Relaxed structures from a DFT study of P substituting for Ru at the Σ7 (321)[-111] symmetric tilt grain boundary in CsCl-type RuAl

They can include metastable forms and reference structures, such as a clean host or a free molecule. Learned potentials proposed many of the starting structures, and made any amorphous part.

A slab (Al90PRu89, net moment 8 μB), relaxed in r2SCAN with the first 24 atoms held:
180
Lattice="8.6113 -6.4441 0 6.889 6.4441 0 0 0 36.19" pbc="T T F"
Al 6.046 -1.102 15.931
Al 11.212 -1.102 15.931
Al 7.768 5.342 15.931
Ru 3.434 -1.059 16.024
Ru 8.601 -1.059 16.024
Ru 13.768 -1.059 16.024
Ru 1.659 0.991 17.229
Ru 6.826 0.991 17.229
Ru 11.992 0.991 17.229
Al 7.652 -5.491 17.29
Al 4.207 0.953 17.29
Al 9.374 0.953 17.29
Ru 6.867 -3.093 17.421
Ru 12.033 -3.093 17.421
Ru 8.589 3.351 17.421
Al 4.282 -3.061 17.555
Al 9.449 -3.061 17.555
Al 6.005 3.383 17.555
Ru 3.332 -0.911 18.633
Ru 8.499 -0.911 18.633
Ru 13.665 -0.911 18.633
Al 5.945 -0.894 18.704
Al 11.111 -0.894 18.704
Al 7.667 5.55 18.704
Al 7.631 -5.664 6.506
Al 4.186 0.78 6.506
Al 9.353 0.78 6.506
Ru 1.624 0.766 6.578
Ru 6.791 0.766 6.578
Ru 11.958 0.766 6.578
Ru 5.246 -1.435 7.225
Ru 10.412 -1.435 7.225
Ru 6.968 5.009 7.225
Al 2.677 -1.515 7.281
Al 7.843 -1.515 7.281
Al 13.01 -1.515 7.282
Ru 8.778 -3.811 7.876
Ru 5.334 2.633 7.876
Ru 10.501 2.633 7.876
Al 6.173 -3.742 7.994
Al 11.34 -3.742 7.994
Al 7.895 2.702 7.994
Ru 3.469 0.365 8.844
Ru 8.635 0.364 8.843
Ru 13.802 0.365 8.844
Al 0.883 0.328 8.906
Al 6.05 0.329 8.906
Al 11.217 0.328 8.906
Ru 6.952 -1.953 9.628
Ru 12.119 -1.953 9.629
Al 4.36 -1.944 9.615
Al 9.526 -1.944 9.615
Al 6.082 4.5 9.615
Ru 8.674 4.492 9.629
Al 7.852 -4.229 10.345
Al 4.407 2.215 10.345
Al 9.574 2.215 10.344
Ru 10.421 -4.228 10.375
Ru 6.976 2.216 10.375
Ru 12.143 2.215 10.375
Al 2.618 -0.107 11.221
Ru 5.199 -0.102 11.215
Al 7.785 -0.107 11.22
Ru 10.366 -0.102 11.215
Al 12.952 -0.107 11.221
Ru 6.921 6.342 11.216
Ru 3.466 -2.402 12.016
Al 6.037 -2.4 12.049
Ru 8.633 -2.402 12.017
Al 11.204 -2.399 12.05
Ru 5.189 4.042 12.016
Al 7.76 4.045 12.049
Al 9.552 -4.683 12.733
Al 6.108 1.761 12.733
Al 11.274 1.761 12.733
Ru 6.961 -4.68 12.751
Ru 3.517 1.765 12.751
Ru 8.683 1.764 12.751
Ru 1.737 -0.558 13.602
Al 4.332 -0.572 13.589
Ru 6.904 -0.559 13.601
Al 9.499 -0.572 13.589
Ru 12.071 -0.559 13.602
Al 14.666 -0.572 13.589
Al 7.701 -2.863 14.446
Al 4.257 3.581 14.445
Al 9.424 3.581 14.444
Ru 5.109 -2.897 14.515
Ru 10.275 -2.897 14.514
Ru 6.832 3.546 14.515
Al 2.777 1.297 15.032
Al 7.944 1.296 15.032
Al 13.11 1.297 15.033
Ru 8.771 -5.151 15.142
Ru 5.326 1.292 15.141
Ru 10.491 1.294 15.141
Ru 8.642 -4.945 19.433
Ru 5.194 1.499 19.433
Ru 10.361 1.496 19.434
Al 2.629 1.494 19.511
Al 7.794 1.492 19.511
Al 12.961 1.494 19.507
Ru 5.065 -2.688 20.147
Al 7.637 -2.704 20.171
Ru 10.233 -2.688 20.153
Al 4.194 3.738 20.175
Al 9.359 3.738 20.169
Ru 6.791 3.756 20.153
Ru 1.686 -0.379 21.025
Al 4.284 -0.355 21.03
Ru 6.853 -0.378 21.026
Al 9.446 -0.357 21.029
Ru 12.021 -0.379 21.027
Al 14.614 -0.361 21.021
Ru 6.868 -4.514 21.828
Ru 3.425 1.934 21.837
Al 6.009 1.923 21.843
Ru 8.591 1.941 21.834
Al 11.177 1.925 21.84
Al 9.457 -4.519 21.852
Ru 3.398 -2.217 22.573
Al 5.97 -2.225 22.567
Ru 8.567 -2.216 22.573
Al 11.137 -2.225 22.583
Ru 5.123 4.231 22.578
Al 7.699 4.223 22.596
Ru 8.573 -6.367 23.42
Al 2.544 0.073 23.401
Ru 5.145 0.08 23.423
Al 7.726 0.085 23.407
Ru 10.306 0.09 23.43
Al 12.888 0.081 23.419
Al 7.735 -4.057 24.197
Ru 10.316 -4.073 24.242
Al 4.297 2.406 24.219
Ru 6.866 2.381 24.221
Al 9.454 2.408 24.217
Ru 12.035 2.381 24.215
Al 4.257 -1.777 24.973
Ru 6.838 -1.765 24.951
Al 9.43 -1.768 24.967
Ru 12.003 -1.766 24.977
Al 5.979 4.676 24.992
Ru 8.565 4.697 25.021
Al 0.843 0.523 25.812
Ru 3.438 0.538 25.777
Al 6.042 0.55 25.833
Ru 8.607 0.544 25.794
Al 11.198 0.558 25.846
Ru 13.774 0.556 25.812
Al 6.003 -3.597 26.608
Ru 8.606 -3.628 26.591
Al 11.189 -3.61 26.629
Ru 5.133 2.826 26.64
Al 7.732 2.836 26.601
Ru 10.321 2.858 26.595
Al 7.687 -1.351 27.253
Al 12.83 -1.29 27.275
Al 2.527 -1.282 27.379
Ru 5.11 -1.289 27.361
Ru 10.273 -1.312 27.368
Ru 6.806 5.138 27.413
Al 4.376 0.978 28.114
Al 7.745 -5.394 28.197
Al 9.564 1.036 28.163
Ru 7.024 0.92 28.301
Ru 12.115 1.009 28.322
Al 9.489 -3.157 28.903
Al 4.307 -3.136 28.968
Ru 6.936 -3.079 28.987
Al 6.041 3.154 29.01
Ru 8.597 3.293 28.96
Ru 12.033 -3.127 29.106
Ru 8.415 -0.865 29.606
Ru 13.691 -0.925 29.573
Al 5.81 -0.838 29.719
Al 11.017 -0.83 29.702
Ru 3.286 -0.732 29.73
Al 7.647 5.459 29.735
P 3.045 1.407 30.097

A slab (Al90PRu89, net moment 5 μB), relaxed in r2SCAN with the first 24 atoms held:
180
Lattice="8.6113 -6.4441 0 6.889 6.4441 0 0 0 36.19" pbc="T T F"
Al 6.046 -1.102 15.931
Al 11.212 -1.102 15.931
Al 7.768 5.342 15.931
Ru 3.434 -1.059 16.024
Ru 8.601 -1.059 16.024
Ru 13.768 -1.059 16.024
Ru 1.659 0.991 17.229
Ru 6.826 0.991 17.229
Ru 11.992 0.991 17.229
Al 7.652 -5.491 17.29
Al 4.207 0.953 17.29
Al 9.374 0.953 17.29
Ru 6.867 -3.093 17.421
Ru 12.033 -3.093 17.421
Ru 8.589 3.351 17.421
Al 4.282 -3.061 17.555
Al 9.449 -3.061 17.555
Al 6.005 3.383 17.555
Ru 3.332 -0.911 18.633
Ru 8.499 -0.911 18.633
Ru 13.665 -0.911 18.633
Al 5.945 -0.894 18.704
Al 11.111 -0.894 18.704
Al 7.667 5.55 18.704
P 13.843 -0.742 5.393
Ru 12.14 0.554 6.427
Al 4.303 0.747 6.527
Ru 1.792 0.797 6.502
Al 9.507 0.808 6.527
Al 7.882 -5.4 6.574
Ru 6.888 0.813 6.574
Ru 6.829 5.014 7.074
Al 2.584 -1.47 7.277
Ru 5.183 -1.497 7.251
Al 7.753 -1.47 7.286
Ru 10.328 -1.489 7.272
Al 12.896 -1.618 7.4
Ru 5.325 2.595 7.932
Ru 10.483 2.683 7.888
Al 6.126 -3.82 7.959
Al 11.329 -3.81 8.005
Ru 8.776 -3.677 7.98
Al 7.892 2.735 7.986
Al 0.898 0.333 8.809
Al 11.239 0.347 8.832
Ru 13.824 0.344 8.804
Ru 8.638 0.377 8.836
Ru 3.486 0.346 8.863
Al 6.055 0.296 8.888
Ru 6.93 -1.976 9.634
Al 4.342 -1.947 9.64
Al 6.083 4.497 9.582
Ru 8.653 4.5 9.625
Ru 12.087 -1.972 9.675
Al 9.507 -1.901 9.682
Al 9.568 2.22 10.337
Al 7.831 -4.248 10.36
Ru 10.406 -4.237 10.383
Al 4.401 2.196 10.364
Ru 6.973 2.207 10.37
Ru 12.134 2.205 10.367
Al 2.622 -0.107 11.222
Ru 5.209 -0.109 11.225
Al 7.791 -0.114 11.213
Ru 10.381 -0.085 11.205
Al 12.967 -0.098 11.203
Ru 6.932 6.335 11.182
Ru 3.462 -2.405 12.029
Ru 8.624 -2.406 12.036
Ru 5.186 4.043 12.008
Al 7.753 4.042 12.048
Al 6.033 -2.41 12.053
Al 11.19 -2.405 12.074
Al 9.546 -4.698 12.735
Al 6.108 1.763 12.734
Ru 8.683 1.764 12.746
Al 11.277 1.76 12.736
Ru 6.96 -4.685 12.755
Ru 3.516 1.759 12.758
Ru 1.74 -0.564 13.602
Al 4.333 -0.573 13.594
Ru 6.907 -0.561 13.6
Al 9.504 -0.568 13.584
Ru 12.076 -0.56 13.598
Al 14.671 -0.571 13.574
Al 4.258 3.582 14.443
Ru 5.109 -2.899 14.517
Al 7.697 -2.867 14.458
Ru 10.272 -2.9 14.519
Ru 6.83 3.548 14.513
Al 9.421 3.578 14.451
Al 2.776 1.294 15.035
Al 7.942 1.295 15.029
Al 13.108 1.29 15.033
Ru 8.768 -5.156 15.141
Ru 5.325 1.293 15.142
Ru 10.49 1.291 15.141
Ru 8.639 -4.947 19.433
Ru 5.194 1.497 19.433
Ru 10.36 1.497 19.433
Al 2.628 1.494 19.511
Al 7.793 1.495 19.508
Al 12.959 1.493 19.509
Ru 5.064 -2.686 20.152
Al 7.637 -2.706 20.168
Ru 10.237 -2.689 20.15
Al 4.195 3.738 20.174
Al 9.361 3.74 20.174
Ru 6.791 3.757 20.151
Ru 1.687 -0.377 21.026
Al 4.281 -0.357 21.029
Ru 6.854 -0.378 21.027
Al 9.449 -0.358 21.026
Ru 12.022 -0.379 21.03
Al 14.617 -0.358 21.031
Ru 6.863 -4.509 21.831
Al 9.45 -4.522 21.841
Ru 3.421 1.936 21.838
Al 6.006 1.926 21.84
Ru 8.585 1.935 21.831
Al 11.171 1.927 21.837
Ru 3.396 -2.214 22.579
Al 5.968 -2.219 22.575
Ru 8.562 -2.217 22.569
Al 11.138 -2.22 22.583
Ru 5.12 4.23 22.58
Al 7.696 4.227 22.586
Ru 8.583 -6.361 23.434
Al 2.551 0.076 23.416
Ru 5.134 0.088 23.432
Al 7.721 0.084 23.41
Ru 10.302 0.087 23.427
Al 12.893 0.082 23.422
Al 7.724 -4.056 24.206
Ru 10.306 -4.068 24.217
Al 4.285 2.398 24.221
Ru 6.864 2.384 24.215
Al 9.449 2.4 24.207
Ru 12.029 2.382 24.21
Al 4.251 -1.772 24.971
Ru 6.838 -1.758 24.975
Al 9.419 -1.768 24.957
Ru 12.011 -1.757 24.988
Al 5.979 4.68 24.992
Ru 8.565 4.684 24.995
Ru 3.429 0.537 25.804
Ru 8.595 0.546 25.796
Ru 13.763 0.533 25.823
Al 6.022 0.563 25.837
Al 11.194 0.554 25.828
Al 0.854 0.543 25.855
Al 6.005 -3.608 26.585
Ru 8.587 -3.607 26.57
Al 11.174 -3.607 26.594
Al 7.72 2.837 26.603
Ru 10.306 2.837 26.585
Ru 5.142 2.854 26.605
Ru 5.137 -1.305 27.327
Al 7.712 -1.323 27.327
Ru 10.289 -1.305 27.311
Al 2.557 -1.312 27.359
Al 12.862 -1.3 27.377
Ru 6.831 5.146 27.419
Al 7.773 -5.416 28.173
Al 4.343 0.996 28.178
Al 9.492 0.993 28.179
Ru 1.751 1.025 28.299
Ru 6.942 0.977 28.284
Ru 12.06 1.01 28.269
Al 4.299 -3.137 28.936
Al 9.444 -3.135 28.913
Al 6.03 3.247 28.923
Ru 6.872 -3.141 28.956
Ru 12.022 -3.138 28.955
Ru 8.6 3.286 28.97
Al 11.071 -0.893 29.607
Al 7.839 5.538 29.62
Ru 3.434 -0.869 29.686
Al 5.945 -0.897 29.657
Ru 8.518 -0.892 29.663
